{"formula": "bare (111)-oriented copper surface", "case": "ordered monolayer of the alcohol C4H10O (R-OH → RO* + ½ H2, R = butyl), 5.21 molecules per nm², 2 per cell", "xc": "rev-vdW-DF2", "number of tail bonds in the gauche conformation [per cell]": 0, "number of adsorbate–surface bonds averaged over the molecules [per molecule]": 3, "average length of the bonds between the molecule's oxygen and surface copper [Å]": 2.06}